DFT results

crystal & space group & system & theory & remark & surface energy [J/m2] \\
\hline
(111) molybdenum dioxide surface & No. 225 & 8.5 Å film & HSE06 & doubtful: two programs disagree under PBEsol & 1.2 \\